DFT results

SiH₄ on O-precovered Ru(101̄5) (8.9 O/nm²), slab area 1.35 × 10⁻¹⁴ cm² per cell / RPBE//rev-vdW-DF2 (remark: the same calculation in rev-vdW-DF2 missed its lab check on clean surfaces; the layer rearranges into a higher form than its reference, and a lower one may exist; it may split as it lands; the search may have missed a lower arrangement of the layer) / adsorbate binding energy (negative = attractive) -0.45 eV
perovskite BaZrO3 with 1 Y for Zr and 1 F for O in 8 formula units, lowest arrangement found, stress-free, space group Cm, pseudocubic axes a ≤ b ≤ c / PBEsol on r2SCAN+rVV10 geometries (remark: not checked against measurements) / site-averaged aa component of the Y Born effective charge tensor 3.80 e / mean Y BEC along b 4.71 e / Born effective charge along c averaged over all Y ions 4.71 e / site-averaged aa component of the O Born effective charge tensor -2.78 e / mean O BEC along b -2.91 e / Born effective charge along c averaged over all O ions -2.91 e
low-cristobalite SiO₂(101) functionalized with 2.4 Me3SiO and 2.4 OH per square nanometre, one impact of a neutral 25 eV Ar atom, along the surface normal, aiming point 0.1 Å from the uppermost Si atom, trajectory missing H 2.2 Å above the top by 0.87 Å and C 1.2 Å above the top by 1.28 Å, 0 K slab, depth d > 0 below the host's highest atom, d < 0 above it / r2SCAN molecular dynamics (remark: the total energy wasn't well conserved; one trajectory, not a mean) / E_kin,proj(t = 1.2 fs) 25.00 eV / E_kin,proj(t = 7.1 fs) 24.92 eV / E_kin,proj(t = 13 fs) 24.26 eV / E_kin,proj(t = 19 fs) 21.64 eV / E_kin,proj(t = 26 fs) 17.59 eV / E_kin,proj(t = 33.1 fs) 13.02 eV
baddeleyite (ZrO₂), (Y(Zr)–La(Zr)) defect complex, charge -1, spin 1/2, about C1 symmetry, nucleus: O with 1 Zr at 2.08 Å, 1 O at 2.14 Å, 1 Y at 2.17 Å and 1 La at 2.31 Å, with the most spin / r2SCAN on HSE06 geometries (remark: this charge is never the stable one; in a test radical the isotropic part was over 25% off the all-electron value) / ¹⁷O hyperfine coupling (A_xx + A_yy + A_zz)/3 -78.5 MHz / axial component of the ¹⁷O hyperfine tensor, (A∥ − A_iso)/2 -82.5 MHz
amorphous In-Ga-Zn oxide (In:Ga:Zn = 4:1:1), metal with a share of the trapped electrons at interstitial H (charge -1; with two electrons trapped on metals) / LAK ΔSCF on r2SCAN geometries (remark: not checked against measurements; a learned potential made the glass; without the cell's charged background, about 0.2 eV higher per unit of positive charge; some sites may ionize in a larger cell; some sites aren't minima in HSE06; most sites include a lasting rearrangement of the glass; most sites are probably less stable than at charge +1) / avg. ΔBE(In 3d) (46 In sites, vs. mean In BE of the defect-free film) -0.30 eV / In 3d CLS (min. of 46 In sites, site BE minus average In BE in the defect-free film) -0.92 eV / E_b(In 3d, highest of 46 In sites) − E_b(In 3d, defect-free film mean) 0.58 eV / ΔE_B(In 3d) relative to the In average in the defect-free film (mean of the 13 sites coordinated to 3 O) -0.09 eV / ΔE_B(In 3d) relative to the In average in the defect-free film (mean of the 23 sites coordinated to 4 O) -0.41 eV / ΔE_B(In 3d) relative to the In average in the defect-free film (mean of the 9 sites coordinated to 5 O) -0.37 eV
amorphous HfO2 with 6.7 OH per nm², surface Hf atom (bonded to 6 O, and to O of the adsorbate; 3.0 Å below the adsorbate-free surface's top heavy atom) beside the adsorbed product of the step O-AlMe2* + H2O → O-AlMe(OH)* + CH4 (earlier: AlMe3 monomer binds at O-H and loses Me as CH4), coverage 0.84 per nm² / HSE06 ΔSCF on r2SCAN+rVV10 geometries (remark: its lab check passed, but had no case like this; one small patch, and a learned potential made the glass; its calibration, in a metal, may not carry over; the product may have lower forms; less sure for a transition metal in a compound) / Hf 4f7/2 binding energy (referenced to the vacuum level of the adsorbate-free surface, calibrated to one measured line) 21.01 eV
aqueous conversion of [MoO(SO4)(OH)(H2O)3] (distorted octahedral, doublet, ligand bound by 1 sulfuryl O) to [MoO(SO4)(OH)(H2O)2] (octahedral, doublet, ligand bound by 2 sulfuryl O), balanced by liquid water; ligand, in any protonation state: sulfate / ωB97M-V/SMD//B3LYP-D4 with no outer waters (remark: not checked against measurements) / standard Gibbs free energy change at 25 °C 3.3 kJ/mol
cubic diamond (C), Ag(C), charge +2, spin 1/2, about C3v symmetry, nucleus: C with 3 C at 1.49 Å and 1 Ag at 1.89 Å, with the most spin / r2SCAN on HSE06 geometries (remark: in a test radical the isotropic part was over 25% off the all-electron value) / carbon-13 contact hyperfine coupling 106 MHz / axial component b of the carbon-13 hyperfine tensor (A∥ = a + 2b) 61.1 MHz
the gas-phase abstraction Mo((CH3)3CN)2(N(CH3)2)2 + OH → Mo((CH3)3CN)2(CH3NCH2)(N(CH3)2) + H2O / ωB97M-V//ωB97X-D3(BJ) (remark: this method missed its lab check on transition metals' reaction enthalpies) / molar reaction enthalpy Δ_rH at T = 298 K -121.7 kJ/mol / ΔG_r at 1 bar and 100 °C -127.2 kJ/mol / ΔG_r at 1 bar and 200 °C -128.9 kJ/mol / ΔG_r at 1 bar and 300 °C -130.6 kJ/mol / ΔG_r at 1 bar and 400 °C -132.4 kJ/mol
Ga-Zn-O in the amorphous phase (Ga:Zn at. ratio 1:2), O atom (bonded to 2 Ga and 2 Zn; 3.70 Å from the defect) at an O vacancy (charge +2; the missing O was bonded to 1 Ga and 3 Zn; nearest metals Ga at 1.8 Å, Zn at 2.2 Å, Zn at 2.3 Å, Zn at 2.3 Å and Zn at 3.1 Å) / r2SCAN (remark: such values missed their lab check; a learned potential made the glass) / ¹⁷O quadrupolar coupling constant C_Q 1.44 MHz / EFG asymmetry parameter η 0.52
the reaction CoH(PF3)4* → CoH(PF3)3* + PF3* on Co/Si-terminated CoSi(100) precovered with 10.2 H per nm², 1.56 nm² cell / r2SCAN+rVV10//rev-vdW-DF2 (remark: the same calculation in rev-vdW-DF2 missed its lab check on clean surfaces' barriers; only an estimate, as no saddle converged; the slab's lower magnetic state isn't used) / activation barrier relative to the adsorbed reactant 2.11 eV / transition-state energy referenced to the vapour-phase reactant 1.46 eV
O vacancy near the interface of a HfO₂ and SiO₂ bilayer on Si(001), HfO₂ outermost, 4.6 Å into the amorphous HfO2 from interface 3, the second interface of SiO2 with HfO2, at a site bonded to 3 Hf, Fermi level at the VBM of Si, against O2 molecules / HSE06 (remark: one site in one model; includes a wider rearrangement of the stack; not converged with the cell's size; a lower structure may be missing; not checked against measurements) / E_form(q = +2) 4.87 eV